binary-encounter-Bethe (BEB) theory on G0W0 levels//ωB97X-D3(BJ) run on gaseous O2, name: oxygen (remark: not checked against measurements) finished: electron-impact ionization rate coefficient (Maxwellian electrons, kT = 2 eV) = 1.4e-17 m³/s, electron-impact ionization rate coefficient (Maxwellian electrons, kT = 3 eV) = 1.7e-16 m³/s, electron-impact ionization rate coefficient (Maxwellian electrons, kT = 5 eV) = 1.7e-15 m³/s, electron-impact ionization rate coefficient (Maxwellian electrons, kT = 10 eV) = 1.2e-14 m³/s
binary-encounter-Bethe (BEB) theory on Hartree-Fock orbitals with an ωB97M-V threshold run on gaseous Cr(C2Me2)(CO)4, name: (2-butyne)tetracarbonylchromium (remark: not checked against measurements) finished: electron-impact ionization rate coefficient (Maxwellian electrons, kT = 2 eV) = 6e-16 m³/s, electron-impact ionization rate coefficient (Maxwellian electrons, kT = 3 eV) = 3.9e-15 m³/s, electron-impact ionization rate coefficient (Maxwellian electrons, kT = 5 eV) = 2.4e-14 m³/s, electron-impact ionization rate coefficient (Maxwellian electrons, kT = 10 eV) = 1.3e-13 m³/s
binary-encounter-Bethe (BEB) theory on G0W0 levels//ωB97X-D3(BJ) run on gaseous WF3(OH), name: trifluoro(hydroxo)tungsten (remark: not checked against measurements) finished: electron-impact ionization rate coefficient (Maxwellian electrons, kT = 2 eV) = 2.5e-16 m³/s, electron-impact ionization rate coefficient (Maxwellian electrons, kT = 3 eV) = 1.7e-15 m³/s, electron-impact ionization rate coefficient (Maxwellian electrons, kT = 5 eV) = 1.1e-14 m³/s, electron-impact ionization rate coefficient (Maxwellian electrons, kT = 10 eV) = 5.8e-14 m³/s
binary-encounter-Bethe (BEB) theory on G0W0 levels//ωB97X-D3(BJ) run on gaseous RhMeCl, name: chloro(methyl)rhodium (remark: not checked against measurements) finished: electron-impact ionization rate coefficient (Maxwellian electrons, kT = 2 eV) = 5.8e-16 m³/s, electron-impact ionization rate coefficient (Maxwellian electrons, kT = 3 eV) = 4.1e-15 m³/s, electron-impact ionization rate coefficient (Maxwellian electrons, kT = 5 eV) = 2.4e-14 m³/s, electron-impact ionization rate coefficient (Maxwellian electrons, kT = 10 eV) = 1.1e-13 m³/s
binary-encounter-Bethe (BEB) theory on G0W0 levels//ωB97X-D3(BJ) run on gaseous Hf(NMe2)3(OEt), name: tris(dimethylamido)(ethoxo)hafnium (remark: not checked against measurements) finished: electron-impact ionization rate coefficient (Maxwellian electrons, kT = 2 eV) = 1.5e-15 m³/s, electron-impact ionization rate coefficient (Maxwellian electrons, kT = 3 eV) = 1e-14 m³/s, electron-impact ionization rate coefficient (Maxwellian electrons, kT = 5 eV) = 5.8e-14 m³/s, electron-impact ionization rate coefficient (Maxwellian electrons, kT = 10 eV) = 2.8e-13 m³/s
binary-encounter-Bethe (BEB) theory on G0W0 levels//ωB97X-D3(BJ) run on gaseous Zn(CH2SiMe3)Cl, name: chloro(trimethylsilylmethyl)zinc (remark: not checked against measurements) finished: electron-impact ionization rate coefficient (Maxwellian electrons, kT = 2 eV) = 4.5e-16 m³/s, electron-impact ionization rate coefficient (Maxwellian electrons, kT = 3 eV) = 4.1e-15 m³/s, electron-impact ionization rate coefficient (Maxwellian electrons, kT = 5 eV) = 2.9e-14 m³/s, electron-impact ionization rate coefficient (Maxwellian electrons, kT = 10 eV) = 1.5e-13 m³/s
binary-encounter-Bethe (BEB) theory on G0W0 levels//ωB97X-D3(BJ) run on gaseous GaCp, name: (cyclopentadienyl)gallium (remark: not checked against measurements) finished: electron-impact ionization rate coefficient (Maxwellian electrons, kT = 2 eV) = 8.1e-16 m³/s, electron-impact ionization rate coefficient (Maxwellian electrons, kT = 3 eV) = 5.1e-15 m³/s, electron-impact ionization rate coefficient (Maxwellian electrons, kT = 5 eV) = 2.7e-14 m³/s, electron-impact ionization rate coefficient (Maxwellian electrons, kT = 10 eV) = 1.2e-13 m³/s
binary-encounter-Bethe (BEB) theory on Hartree-Fock orbitals with an ωB97M-V threshold run on gaseous Sb(NEtMe)2(OH), name: bis(ethylmethylamido)(hydroxo)antimony (remark: not checked against measurements) finished: electron-impact ionization rate coefficient (Maxwellian electrons, kT = 2 eV) = 7.9e-16 m³/s, electron-impact ionization rate coefficient (Maxwellian electrons, kT = 3 eV) = 5.4e-15 m³/s, electron-impact ionization rate coefficient (Maxwellian electrons, kT = 5 eV) = 3.3e-14 m³/s, electron-impact ionization rate coefficient (Maxwellian electrons, kT = 10 eV) = 1.7e-13 m³/s